## SnScCuSe2S in No. 63
r2SCAN results
mean Bader charge (Cu): 0.37 e
mean Bader charge (Sc): 1.79 e
mean Bader charge (Sn): 1.09 e
mean Bader charge (Se): -1.05 e
mean Bader charge (S): -1.16 e

## HfY6S8 in No. 225
r2SCAN results
mean Bader charge (Y): 1.80 e
mean Bader charge (Hf): 1.90 e
mean Bader charge (S): -1.58 e

## CuGeSe3 in C2/m
r2SCAN+rVV10 results
mean Bader charge (Cu): 0.52 e
mean Bader charge (Ge): 0.95 e
mean Bader charge (Se): -0.49 e

## Ti2Ga2La8O19 in No. 6
r2SCAN results
mean Bader charge (La): 2.16 e
mean Bader charge (Ga): 1.82 e
mean Bader charge (Ti): 2.26 e
mean Bader charge (O): -1.34 e

## AgSr2N in No. 166
r2SCAN+rVV10 results
mean Bader charge (Sr): 1.36 e
mean Bader charge (Ag): -0.78 e
mean Bader charge (N): -1.94 e

## CsRbPdS2 in Imm2
r2SCAN+rVV10 results
mean Bader charge (Cs): 0.75 e
mean Bader charge (Rb): 0.80 e
mean Bader charge (Pd): 0.22 e
mean Bader charge (S): -0.89 e

## TiCaF5 in No. 14
r2SCAN+U results
mean Bader charge (Ca): 1.71 e
mean Bader charge (Ti): 2.22 e
mean Bader charge (F): -0.79 e

## InZn2Pd5Ca2 in No. 127
r2SCAN results
mean Bader charge (Ca): 1.39 e
mean Bader charge (Pd): -0.71 e
mean Bader charge (Zn): 0.16 e
mean Bader charge (In): 0.44 e

## Ta4K2O11 in No. 167
r2SCAN results
mean Bader charge (K): 0.86 e
mean Bader charge (Ta): 3.05 e
mean Bader charge (O): -1.27 e

## MnCaF4 in No. 125
r2SCAN+U results
mean Bader charge (Ca): 1.70 e
mean Bader charge (Mn): 1.65 e
mean Bader charge (F): -0.84 e

## C10H4Fe2O7S in No. 2
r2SCAN+rVV10 results
mean Bader charge (Fe): 0.85 e
mean Bader charge (H): 0.06 e
mean Bader charge (C): 0.66 e
mean Bader charge (O): -1.19 e
mean Bader charge (S): -0.26 e

## Mg7Sn in P-6m2
r2SCAN results
mean Bader charge (Sn): -3.06 e

## Au2Cu3Sr in No. 191
r2SCAN results
mean Bader charge (Sr): 1.42 e
mean Bader charge (Cu): 0.02 e
mean Bader charge (Au): -0.73 e

## Al3FeTi3Si2 in No. 189
r2SCAN results
mean Bader charge (Ti): 1.28 e
mean Bader charge (Fe): -3.58 e
mean Bader charge (Al): 1.59 e
mean Bader charge (Si): -2.52 e

## ordered Ba3As0.5P1.5 in No. 146
r2SCAN+rVV10 results
mean Bader charge (Ba): 1.29 e
mean Bader charge (As): -1.92 e
mean Bader charge (P): -1.95 e

## Mg2Fr2Po3 in No. 12
r2SCAN+rVV10 results
mean Bader charge (Fr): 0.75 e
mean Bader charge (Mg): 1.57 e
mean Bader charge (Po): -1.55 e

## Ir3MgLa2Sb4 in No. 115
r2SCAN results
mean Bader charge (La): 1.59 e
mean Bader charge (Mg): 1.58 e
mean Bader charge (Ir): -1.34 e
mean Bader charge (Sb): -0.18 e

## PbRuPu2 in No. 123
r2SCAN results
mean Bader charge (Pu): 0.96 e
mean Bader charge (Ru): -1.30 e
mean Bader charge (Pb): -0.63 e

## Al2GaRhSc3Si2 in No. 38
r2SCAN results
mean Bader charge (Sc): 1.52 e
mean Bader charge (Rh): -3.00 e
mean Bader charge (Ga): -0.23 e
mean Bader charge (Al): 1.53 e
mean Bader charge (Si): -2.19 e

## Y2CuSb4 in P-4m2
r2SCAN+rVV10 results
mean Bader charge (Y): 1.68 e
mean Bader charge (Cu): -0.38 e
mean Bader charge (Sb): -0.74 e

## TcCu2CsBr8 in No. 12
r2SCAN+U+rVV10 results
mean Bader charge (Cs): 0.87 e
mean Bader charge (Cu): 0.58 e
mean Bader charge (Tc): 1.39 e
mean Bader charge (Br): -0.43 e

## Au3Ca3Si in No. 12
r2SCAN results
mean Bader charge (Ca): 1.41 e
mean Bader charge (Au): -1.40 e
mean Bader charge (Si): -0.03 e

## AlTl3S3 in No. 14
r2SCAN+rVV10 results
mean Bader charge (Tl): 0.58 e
mean Bader charge (Al): 2.33 e
mean Bader charge (S): -1.36 e

## Ti2NaI6 in No. 5
r2SCAN+U+rVV10 results
mean Bader charge (Na): 0.87 e
mean Bader charge (Ti): 1.52 e
mean Bader charge (I): -0.65 e

## Np2Rh3Ir3 in Pmmm
r2SCAN results
mean Bader charge (Np): 1.46 e
mean Bader charge (Rh): -0.34 e
mean Bader charge (Ir): -0.64 e

## TcPbO4Br in No. 12
r2SCAN+rVV10 results
mean Bader charge (Pb): 1.45 e
mean Bader charge (Tc): 2.61 e
mean Bader charge (O): -0.87 e
mean Bader charge (Br): -0.57 e

## CuPd6Mg3 in No. 11
r2SCAN results
mean Bader charge (Mg): 1.59 e
mean Bader charge (Pd): -0.82 e
mean Bader charge (Cu): 0.15 e

## MgSc3O in No. 8
r2SCAN results
mean Bader charge (Sc): 0.42 e
mean Bader charge (Mg): 0.37 e
mean Bader charge (O): -1.56 e

## Cs2CuBr7 in I4/mmm
r2SCAN+rVV10 results
mean Bader charge (Cs): 0.87 e
mean Bader charge (Cu): 0.77 e
mean Bader charge (Br): -0.36 e

## Fe2Pt5 in C2/c
r2SCAN results
mean Bader charge (Fe): 0.95 e
mean Bader charge (Pt): -0.38 e

## InPdRhTi in No. 216
r2SCAN results
mean Bader charge (Ti): 1.51 e
mean Bader charge (Rh): -1.09 e
mean Bader charge (Pd): -0.87 e
mean Bader charge (In): 0.46 e

## C16H11N3 in No. 2
r2SCAN+rVV10 results
mean Bader charge (C): 0.13 e
mean Bader charge (H): 0.07 e
mean Bader charge (N): -0.98 e